First-principles data

Within r2SCAN, In6As5N (P31m, No. 157) is found to have an average volume per atom of 26 Å³ per atom.